Calculated properties

Crystal & Case & Method & Remark & Shortest bond length Cu-Cu [Å] & Longest bond length Cu-Cu [Å] & Bond length Cu-Cl (to the adsorbate) [Å] \\
\hline
clean Cu(111) surface & surface Cu atom (bonded to 9 Cu, and to Cl of the adsorbate; level with the adsorbate-free surface's top heavy atom; one of 8 alike) beside reacted PCl3 (split into P (on Cu) and 3 × Cl (on Cu)), coverage 1.14 per nm² & r2SCAN+rVV10 & other products may be lower & 2.47 & 2.62 & 2.34 \\